Computed values

compound; symmetry; case; theory; Seebeck coefficient at 900 K (doping 1e+18 per cm³) [μV/K]; Seebeck coefficient at 900 K (doping 1e+19 per cm³) [μV/K]; Seebeck coefficient at 900 K (doping 1e+20 per cm³) [μV/K]; Seebeck coefficient at 900 K (doping 1e+21 per cm³) [μV/K]
monoclinic Pb3Zr2TiO9; Cm; p-type conduction; r2SCAN + SOC; 698; 500; 308; 141